As2LaPd2 in I4/mmm, at the r2SCAN equilibrium geometry; r2SCAN + spin-orbit coupling + Boltzmann transport with a constant mean free path (remark: the same calculation in r2SCAN missed its lab check); 295 K Hall concentration (unsigned, from the mean Hall coefficient) 1.83 ×10²² cm⁻³; ratio of Hall mobility to mean free path (in nm) at 295 K 1.80 cm²/(V s)
gas-phase electron-impact dissociative ionization NH2Cl + e⁻ → H⁺ + NHCl + 2e⁻; r2SCAN-D4//ωB97X-D3(BJ) (remark: not checked against measurements); 0 K thermochemical limit for the reaction 17.24 eV
Cl-substituted Si(100)-(2×1):OH,H (3.4 Cl/nm² replacing OH, originally one OH and one H per dimer with every OH on the same side of the row), recoil ejection of SiCl from the surface, 1.18 nm² cell, 0 K, initial velocity along the outward normal given to the whole SiCl unit, which is anchored by 3 Si-Si bonds and whose Si sits 1.95 Å below the top atom; PBEsol on r2SCAN geometries (remark: the same calculation in r2SCAN missed its lab check on differences between elements' cohesive energies); unrelaxed removal energy of neutral SiCl (all atoms fixed) 6.25 eV
NiRhP in P-62m, r2SCAN structure; DFT-HSE06; resistivity–mean free path product for transport along a, constant-λ approximation 21.0 ×10⁻¹⁶ Ω m²; ρ₀λ product along c (constant mean free path approximation) 19.0 ×10⁻¹⁶ Ω m²; resistivity-mean free path product ρλ in the constant-λ approximation (from the orientationally averaged conductivity) 20.3 ×10⁻¹⁶ Ω m²
Si3N4(0001) (beta phase) with surface concentrations of 6.0 × 10¹⁴ F/cm² and 6.0 × 10¹⁴ NH/cm², ligand transfer F* + SiCl4 → Cl* + SiFCl3, which hands Cl to a top Si atom (originally bonded to 3 N and 1 F), A = 1.50 nm² per surface cell; r2SCAN+rVV10 (remark: this method missed its lab check on barriers); ΔE‡ relative to the adsorbed state 2.39 eV; transition-state energy vs. reactants at infinite separation 2.01 eV; reverse barrier height referenced to the adsorbed products 2.33 eV; overall activation energy with desorption included, taken as the largest climb from any state to a later one 2.39 eV
PtSi in Pnma, Si_{i}; r2SCAN + defect scattering theory (remark: not checked against measurements; the crystal distorts easily, so it may depend on the cell; a host atom left its site as it relaxed); orientationally averaged specific residual resistivity (dilute limit) 47.6 μΩ cm per at.%
HfN in Fm-3m, vacancy-mediated migration of Pt, Hf-site substitutional–vacancy pair, vacancy also on the Hf site; DFT-r2SCAN (remark: this method missed its lab check); Q at fixed vacancy concentration 2.95 eV
non-crystalline In–Ga–Zn oxide with [In]:[Ga]:[Zn] = 2:1:1, O atom (of a hydroxyl; neighbours Ga at 2.06 Å (which has 5 O), In at 2.12 Å (5 O), Zn at 2.21 Å (4 O); H at 0.980 Å; 0.98 Å from the defect) at interstitial H (charge -1; as a hydroxyl; nearest metals In at 2.5 Å, Zn at 2.6 Å, Ga at 2.6 Å, In at 2.6 Å and In at 3.0 Å); LAK ΔSCF on r2SCAN geometries (remark: a learned potential made the glass; it may ionize in a larger cell; metals trap two of the electrons, and in HSE06 such forms are almost never as stable as charge +1; includes a lasting rearrangement of the glass; without the cell's charged background, about 0.2 eV higher per unit of positive charge); O 1s XPS binding energy shift vs. the mean over O atoms in the defect-free film 1.37 eV
the reaction Mo(CH2CHCCH2)* → Mo* + CH2CHCCH2* on Mo(110); harmonic transition-state theory on rev-vdW-DF2 (remark: this method missed its lab check on barriers; a bond is so stretched that an adsorbate may be little more than its pieces); decadic logarithm of the forward rate coefficient in s⁻¹ at 200 °C 9.5; decadic logarithm of the forward rate coefficient in s⁻¹ at 300 °C 10.0; decadic logarithm of the forward rate coefficient in s⁻¹ at 400 °C 10.3
amorphous In-Ga-Zn oxide (In:Ga:Zn = 10:1:1), O atom (bonded to 2 In and 1 Ga; 3.19 Å from the defect) at an O vacancy (charge 0; the missing O was bonded to 3 In; nearest metals In at 1.4 Å, In at 2.1 Å, In at 2.2 Å, In at 3.2 Å and In at 3.6 Å); DFT-r2SCAN (remark: not checked against measurements; a learned potential made the glass; with the core hole its sign may differ); initial-state O 1s core-level shift (CLS) from the mean O binding energy in the defect-free film -0.07 eV; O 1s binding energy shift in the initial-state approximation, relative to the same atom without the defect 0.03 eV
gas-phase reaction BiH2(NEtMe) → BiH2(NHMe) + C2H4; PBE0-D3(BJ); absolute value of the TS imaginary frequency 1302 cm⁻¹; TS C-H bond distance (cleaving bond) 1.652 angstrom; TS N-C bond distance (cleaving bond) 1.533 angstrom; d(N-H) of the forming bond in the transition state 1.171 angstrom
gas-phase reaction Ir(thd)(chd) → Ir(chd) + thd, chd: 1,3-cyclohexadiene, thd: 2,2,6,6-tetramethyl-3,5-heptanedionato; r2SCAN-D4//PBE0-D3(BJ) (remark: not checked against measurements); bond-breaking enthalpy at 298 K 502.2 kJ mol⁻¹
Ag in Fm-3m, (6 5 0) slab, miscut from (110), without reconstruction; r2SCAN+rVV10 on rescaled PBEsol geometries (remark: not checked against measurements); work function φ 4.2 eV; vs measured: Ag (Fm-3m): work function = 4.64 eV
the aqueous equilibrium [Cr(H2O)6]³⁺ + C5H7O2⁻ ⇌ [Cr(C5H7O2)(H2O)4]²⁺ + 2 H2O, ligand, in any protonation state: acetylacetonate; PBE0-D3(BJ)/SMD//B3LYP-D4 with 12 explicit outer waters (remark: the same calculation in ωB97M-V/SMD missed its lab check; the method's mean absolute error on like measurements is 2.2 log units); log10 K_assoc at T = 25 °C 15.4
gas-phase electron-impact dissociative ionization Mo(C6H6)(CO)3 + e⁻ → C6H6⁺ + Mo(CO)3 + 2e⁻; B2GP-PLYP-D3(BJ)//ωB97X-D3(BJ) (remark: not checked against measurements); 0 K thermochemical limit for the reaction 12.00 eV
Σ29 (520)[001] symmetric tilt grain boundary in diamond-cubic Ge; DFT-HSE06 (remark: from thin grains and few k-points, so it can be tenths of an eV off; may depend on the cell's size); computed forbidden gap 1.05 eV; highest occupied eigenvalue relative to the bulk VBM -0.24 eV; E_LUL − E_CBM,bulk 0.09 eV
2H-MoTe2, Al_{i}, each chemical potential set to the energy per atom of the pure element; r2SCAN+rVV10 with HSE06 band edges (remark: a lower state may be missing; not checked against measurements); defect formation energy E^f for a mid-gap Fermi level 1.71 eV; thermodynamically stable charge state at EF = E_VBM + Eg/2 1 e
gas-phase ion-pair formation e⁻ + SiCl(NMe2) → SiCl⁺ + NMe2⁻ + e⁻; B2GP-PLYP-D3(BJ)//ωB97X-D3(BJ) (remark: not checked against measurements); 0 K thermochemical limit for the reaction 10.87 eV
otherwise hydrogen-terminated 4H-SiC(000-1) surface, reaction H(g) + SiH2Cl* → SiH2* + HCl(g) (abstraction by a radical) at a surface C atom, with H bonded to a neighboring C, cell area 0.98 nm²; transition-state theory on RPBE//r2SCAN+rVV10 (remark: r2SCAN+rVV10 missed its lab check on barriers); lg(r/s⁻¹) per vacant site for reaction from the gas phase at 1100 °C and 1 Torr 4.0; lg(r/s⁻¹) per vacant site for reaction from the gas phase at 1350 °C and 1 Torr 4.3; lg(r/s⁻¹) per vacant site for reaction from the gas phase at 1600 °C and 1 Torr 4.5
ZnInGaO4 in R3m, Ca on Ga's site; DFT-HSE06 (remark: the host's gap may be too narrow; not checked against measurements); (0/−1) defect level above the top of the valence band 0.58 eV; (0/−1) defect level below the bottom of the conduction band 2.46 eV
vapor-phase elimination of atomic O from RuO2Br to give RuOBr; r2SCAN-D4//ωB97X-D3(BJ) (remark: not checked against measurements; a ground state's spin is unsure); bond dissociation energy at 0 K 5.35 eV
the reaction Si2H6* → 2 SiH3* on Sc/Si-terminated ScSi(010) (axes c < a < b); rev-vdW-DF2 (remark: this method missed its lab check; the barrier may be too low, as DFT didn't follow the whole path; an earlier saddle may be higher; the saddle is mainly another motion than the bond's breaking); reaction barrier measured from the adsorbed reactant 0.52 eV; energy of the activated complex relative to the reactant in the gas phase -1.32 eV
a single Rh adatom on two layers of pseudomorphic Cu on Rh(111); DFT-PBEsol (remark: not checked against measurements; the added element's arrangement is assumed); ΔE_hop, easy direction 0.111 eV; activation barrier for atomic exchange between the adatom and the surface layer 0.258 eV
amorphous In-Ga-Zn oxide (In:Ga:Zn = 5:1:3), O atom (bonded to 3 In and 1 Zn; to 3 In without the defect; 2.53 Å from the defect) at interstitial H (charge -1; as H on metal; nearest metals In at 2.0 Å, In at 2.1 Å, In at 2.3 Å, Zn at 2.8 Å and Ga at 3.4 Å); DFT-r2SCAN (remark: not checked against measurements; a learned potential made the glass; usually not the lowest form at this charge; without the cell's charged background, about 0.2 eV higher per unit of positive charge; with the core hole its sign may differ); initial-state O 1s core-level shift (CLS) from the mean O binding energy in the defect-free film -0.53 eV; O 1s binding energy shift in the initial-state approximation, relative to the same atom without the defect 0.06 eV
O-deficient orthorhombic Pca2_1 ZrO2 with uncompensated vacancies on 3.12% of the O sites, unstressed Zr32O62 supercell, single-domain, long axis labelled 1, positive 3 along the polarization relative to the fluorite parent phase; DFT-HSE06 (remark: not checked against measurements); C11 353 GPa; C22 387 GPa; C33 364 GPa; C23 123 GPa; C13 101 GPa; C12 138 GPa
bixbyite In2O3, H_{i}–Zn_{In}, C1 geometry, q = 0; HSE06 at r2SCAN's lattice; length of the defect's H-O bond 1.000 angstrom; d(H···O) from the defect H to the closest acceptor it faces 1.635 angstrom
AlH3* + ScBr3* -> AlH3Br* + ScBr2* on Al/Sc-terminated Al3Sc (111); r2SCAN+rVV10//rev-vdW-DF2 (remark: the same calculation in rev-vdW-DF2 missed its lab check; the saddle is only one stage's, and another may be higher; DFT didn't follow the whole path; the top lies below the separated reactants or products); E_act vs. separately adsorbed reactants 0.56 eV
Ru in P63/mmc, cleavage through a sheet of Mg on Ru sites in the (0001) plane, 3.95 Mg per nm² or 1 per 4 primitive cells of the plane, neutral cell, cut between atomic planes 2.13 Å apart; DFT-r2SCAN; traction at a rigid opening displacement of 2.2 Å 6.96 GPa
a-In-Ga-O (cation ratio In:Ga = 2:1), Ga atom (bonded to 5 O; 3.89 Å from the defect) at an O vacancy (charge +2; the missing O was bonded to 3 In and 1 Ga; nearest metals Ga at 2.1 Å, In at 2.2 Å, In at 2.6 Å, In at 2.6 Å and Ga at 3.3 Å); DFT-r2SCAN (remark: not checked against measurements; a learned potential made the glass; without the cell's charged background, about 0.2 eV higher per unit of positive charge; with the core hole its sign may differ); initial-state Ga 1s core-level shift (CLS) from the mean Ga binding energy in the defect-free film 0.33 eV; Ga 1s binding energy shift in the initial-state approximation, relative to the same atom without the defect 0.01 eV
AlCl3/IrO2(110) adsorption system with a bare substrate, adsorbed without dissociation, 0.83/nm²; r2SCAN+rVV10 (remark: this method missed its lab check; partly dissociated, with a bond stretched by over 18%; the thin slab distorts; counts from the monomer, though the vapour can be largely dimers); Ead (negative values indicate attraction to the surface) -4.27 eV
bis(N,N'-diisopropylacetamidinato)nickel adsorbed on α-cristobalite SiO2(101) with 4.9 single silanols per nm², adsorbed without dissociation, 0.61/nm²; r2SCAN+rVV10; net charge of the adsorbed species by Bader partitioning 0.13 e; change in vacuum level on adsorption -0.88 eV; size of the Hirshfeld-partitioned spin moment on the adsorbed species 0.00 μB
O vacancy near the interface between amorphous Al2O3 and bixbyite In2O3(001), Al2O3 on top, 0.0 Å into the bixbyite In2O3 from interface 1, total charge +2, reaction: H in the O vacancy + H on a nearby anion → the vacancy + H2; HISS (remark: one path at one site in one model; not checked against measurements); activation barrier in the forward direction 1.38 eV; reverse barrier 0.14 eV; reaction energy, ΔE 1.24 eV